With DFT (PBEsol), we obtain for tetragonal Ru₆Ag₅Zn₂Al₂Ge₃ in P4/mmm, no. 123 a resistivity of a square wire of width 8 nm at 300 K of 20.5 μΩ cm.
Calculations on orthorhombic ScPtZn in Cmcm, no. 63 with DFT (PBEsol) yield a resistivity of a square wire of width 8 nm at 300 K of 18.5 μΩ cm.
With DFT (PBEsol), we obtain for HfZrO in P31m a resistivity of a square wire of width 8 nm at 300 K of 38.6 μΩ cm.
Calculations on trigonal Li₂Rh₃As in P3̄m1, no. 164 with DFT (PBEsol) yield a resistivity of a square wire of width 8 nm at 300 K of 19.6 μΩ cm.